formula, space group, functional, remark, formation energy [eV/atom]
YScCTe, P-3m1, PET-MAD-S 1.6 (machine-learned potential), -, -1.09
LiInSSe, I2_12_12_1, r2SCAN, -, -1.10
CsTlSiCl5Br, Imm2, LDA, -, -1.48
KCoSe2, R3m, HSE06, -, -0.71
MoWGe2Si2, Cmmm, MS-PBEl, -, -0.21
SiPtO4, I4_1md, PBEsol, -, -1.62
AgCuZnPbTe4, I-4, r²SCAN+rVV10, -, -0.19
SrCuSn3, I4mm, vdW-DF-C09, -, -0.38
ZnTa2O6, P42/mnm, SevenNet-0 (machine-learned potential), -, -2.56
gallium antimonate, P2/c, r2SCAN, -, -1.78
Y6Si3TeS2, C2/m, MACE-MPA-0 (machine-learned potential), -, -1.29
HgSn4S5, R-3m, HSE06, -, -0.29
Y2AgPt5P2, I4mm, PET-MAD-S 1.6 (machine-learned potential), -, -0.93
ScAgCuSi, F-43m, RPA@r²SCAN, -, -0.15
InPSnS, R3m, PBEsol, -, -0.16
LaLuNi6Cu4, P6/mmm, r2SCAN, -, -0.23
Li2TlPO4, I-42m, r²SCAN+D3(BJ), -, -2.14
NbCuSn, P6_3/mmc, MS2, doubtful: it includes the strain energy of another functional's geometry, -0.10
Mg2ZnTe3, P-3m1, SCAN, doubtful: it includes the strain energy of another functional's geometry, -0.62
Cs2AuP, Cmcm, PBEsol, -, -0.47
BaPdSnSi2, I4mm, SevenNet-l3i5 (machine-learned potential), -, -0.50
In3P2As, I-4m2, PBEsol, -, -0.20
BeZnS2, Pmn2_1, PBEsol, -, -0.95
MnFePtAl, F-43m, MACE-MPA-0 (machine-learned potential), -, -0.46
YCo2BGe, I4mm, r2SCAN, -, -0.49
Zr4Rh4AsP3, P-43m, LDA, -, -1.10
RuNi4, R-3m, HSE06, doubtful: the cell isn't fully relaxed, 0.04
RbK2Cu3As2, R-3m, r2SCAN, -, -0.40
Y2S2Te, P-3m1, PBEsol, -, -1.92
K3BrCl2F6, C2/m, r2SCAN, -, -1.84
Al3InS6, Cm, r2SCAN, -, -1.12
HfPt2In, P4/mmm, PBEsol, -, -0.79